DFT results

| Formula | Space group | System | Method | Remark | Zero-field splitting D (spin-spin part only) [MHz] | Size of the zero-field splitting E (spin-spin part only) [MHz] |
|---|---|---|---|---|---|---|
| 3C-SiC | F4̄3m | V_C-V_Si complex, 3C phase, net charge +1, total spin 3/2, approximate point group C3v | DD-PBE0 on HSE06 geometries | such values missed their lab check; a state with opposed spins is lower; not HSE06's ground state; not corrected for spin contamination | 1383 | 0.00 |